second transition state in the aqueous cleavage of the Ga-O bond of Ga(OH)2(H2O)-OZn(OH)(H2O)2 (a cluster model of an oxide of In, Ga, Zn or Sn, such as IGZO or ITO) by H2O2 (keeping its O-O bond), 3 further explicit waters, etchant at 1 mol/L, a path on which the metal first binds the new group; at this point: Ga-O breaks
functional: ωB97M-V/SMD//B3LYP-D4
Ga-O Wiberg bond order (bond to the leaving group): 0.14
intrinsic atomic orbital charge on the central Ga: 1.30 e
intrinsic atomic orbital charge on the leaving O: -1.11 e

first intermediate in the aqueous cleavage of the Ga-O bond of Ga(OH)2(H2O)-OSi(OH)3 (a cluster model of a silicate of Ga) by HF2⁻, 3 further explicit waters, etchant at 1 mol/L, a path on which the metal first binds the new group; at this point: with the bond whole and a new group other than water on the metal
functional: ωB97M-V/SMD//B3LYP-D4
Ga-O Wiberg bond order (bond to the leaving group): 0.64
intrinsic atomic orbital charge on the central Ga: 1.43 e
intrinsic atomic orbital charge on the leaving O: -1.03 e
Ga-F Wiberg bond order (new bond): 0.59

the first intermediate in the aqueous cleavage of the Ga-O bond of Ga(OH)2(H2O)-OIn(OH)2(H2O) (a cluster model of an oxide of In, Ga, Zn or Sn, such as IGZO or ITO) by HF2⁻, 3 further explicit waters, etchant at 1 mol/L, a path on which the metal first binds the new group; at this point: with the bond whole and a new group other than water on the metal
functional: ωB97M-V/SMD//B3LYP-D4
Ga-O Wiberg bond order (bond to the leaving group): 0.55
intrinsic atomic orbital charge on the central Ga: 1.43 e
intrinsic atomic orbital charge on the leaving O: -0.86 e
Ga-F Wiberg bond order (new bond): 0.58

second transition state of F⁻ attack on the Ga2O3 model cluster Ga(OH)F(H2O)-OGa(OH)2(H2O) in aqueous solution (Ga–O cleavage pathway), 3 further explicit waters, etchant at 1 mol/L, a path on which the metal first binds the new group; at this point: Ga-O breaks
functional: ωB97M-V/SMD//B3LYP-D4
Ga-O Wiberg bond order (bond to the leaving group): 0.11
intrinsic atomic orbital charge on the central Ga: 1.40 e
intrinsic atomic orbital charge on the leaving O: -0.84 e

second transition state of Ga-O bond rupture in the wet etching of Ga2O3 by aqueous H2PO4⁻ (cluster model Ga(OH)2(H2O)-OGa(OH)2(H2O)), 3 further explicit waters, etchant at 1 mol/L, a path on which the metal first binds the new group; at this point: Ga-O breaks
functional: ωB97M-V/SMD//B3LYP-D4
Ga-O Wiberg bond order (bond to the leaving group): 0.07
intrinsic atomic orbital charge on the central Ga: 1.35 e
intrinsic atomic orbital charge on the leaving O: -0.91 e